First-principles data

An In atom (with a share of the trapped electrons; neighbours O at 2.14, 2.29, 2.37 and 2.49 Å; H at 2.03 Å; nearest metal Ga at 2.77 Å; 1.65 Å from the defect) at an O vacancy holding one H (charge -1; as H on metal; the missing O was bonded to 1 In and 2 Ga; nearest metals In at 1.7 Å, Ga at 1.9 Å, Ga at 2.4 Å, In at 3.2 Å and Ga at 3.4 Å) in amorphous indium gallium oxide with an atomic In:Ga ratio of 2:1 was studied in HSE06 on r2SCAN geometries (remark: such values missed their lab check, which had only other elements; a learned potential made the glass; it may ionize in a larger cell; metals trap two of the electrons, and in HSE06 such forms are almost never as stable as charge +1), where its indium-115 quadrupolar coupling C_Q equals -258 MHz and its asymmetry parameter η of the electric field gradient tensor equals 0.77. An In atom (bonded to 5 O; 2.44 Å from the defect) at an O vacancy with one H 3.7 Å away (charge -1; as H on metal; the missing O was bonded to 1 In and 2 Ga; the metals nearest to the vacant site are In at 1.5 Å, In at 2.0 Å, In at 2.4 Å, In at 3.3 Å and Ga at 3.3 Å) in amorphous indium gallium oxide with an atomic In:Ga ratio of 1:1 was studied in LAK on r2SCAN geometries (remark: such values missed their lab check, which had only other elements; a learned potential made the glass; it may ionize in a larger cell; metals trap two of the electrons, and in HSE06 such forms are almost never as stable as charge +1), where its indium-115 quadrupolar coupling C_Q equals 363 MHz. An In atom (neighbours O at 2.07, 2.12, 2.15 and 2.18 Å; H at 1.84 Å; nearest metal Zn at 3.23 Å; 1.84 Å from the defect) at an O vacancy holding two H (charge 0; as two H on metals; the missing O was bonded to 3 In and 1 Zn; nearest metals In at 2.0 Å, In at 2.1 Å, In at 2.4 Å, Zn at 2.7 Å and In at 3.3 Å) in amorphous indium zinc oxide with an atomic In:Zn ratio of 2:1 was studied in HSE06 on r2SCAN geometries (remark: such values missed their lab check, which had only other elements; a learned potential made the glass), where its indium-115 quadrupolar coupling C_Q equals -64 MHz and its asymmetry parameter η of the electric field gradient tensor equals 0.52. An In atom (bonded to 6 O; 3.87 Å from the defect) at interstitial H (charge -1; as H on metal; nearest metals Zn at 1.8 Å, In at 2.0 Å, In at 3.3 Å, In at 3.3 Å and In at 3.4 Å) in amorphous In-Zn oxide (In:Zn = 5:1) was studied in HSE06 on r2SCAN geometries (remark: such values missed their lab check, which had only other elements; a learned potential made the glass; usually not the lowest form at this charge), where its indium-115 quadrupolar coupling C_Q equals -286 MHz. Within LAK on r2SCAN geometries, an In atom (bonded to 5 O; to 6 O without the defect; 2.50 Å from the defect) at an O vacancy holding one H (charge +1; as H on metal; the missing O was bonded to 2 In and 2 Ga; nearest metals In at 2.1 Å, Ga at 2.2 Å, Ga at 2.4 Å, In at 2.5 Å and Zn at 2.9 Å) in amorphous In-Ga-Zn oxide (In:Ga:Zn = 2:3:1) (remark: such values missed their lab check, which had only other elements; a learned potential made the glass) is found to have an indium-115 quadrupolar coupling C_Q of -254 MHz. An In atom (bonded to 6 O; 3.68 Å from the defect) at an O vacancy (charge +2; the missing O was bonded to 2 In and 1 Ga; nearest metals Ga at 2.1 Å, In at 2.2 Å, In at 2.3 Å, In at 3.2 Å and Zn at 3.3 Å) in In-Ga-Zn oxide (amorphous, 3:1:1 metal atomic ratio) was studied in LAK on r2SCAN geometries (remark: such values missed their lab check, which had only other elements; a learned potential made the glass; includes a lasting rearrangement of the glass), where its indium-115 quadrupolar coupling C_Q equals -257 MHz. Within LAK on r2SCAN geometries, an In atom (bonded to 5 O at 2.06 to 2.16 Å) in In-Ga-Zn oxide (amorphous, 3:2:1 metal atomic ratio) (pristine, quenched model 6) (remark: such values missed their lab check, which had only other elements; a learned potential made the glass) is found to have an indium-115 quadrupolar coupling C_Q of 164 MHz. Within LAK on r2SCAN geometries, an In atom (bonded to 5 O; 2.57 Å from the defect) at interstitial H (charge +1; as a hydroxyl; nearest metals In at 2.4 Å, In at 2.6 Å, In at 2.7 Å, In at 2.9 Å and In at 3.0 Å) in a-In2O3 (remark: such values missed their lab check, which had only other elements; a learned potential made the glass) is found to have an indium-115 quadrupolar coupling C_Q of -238 MHz.